Simulation summary

bare Cu(100), C atom (bonded to 3 H and C) of intact adsorbed acetic acid, coverage 0.99 per nm² | r2SCAN on r2SCAN+rVV10 geometries (remark: the hole is probably overscreened in this small cell; a charge-transfer final state, so the main line may lie higher) | QTAIM charge of C in the presence of the core hole, including the hole's charge -1.10 e | screening electrons gained by the adsorbate with the core hole (Bader count, which overstates charge transfer) 0.57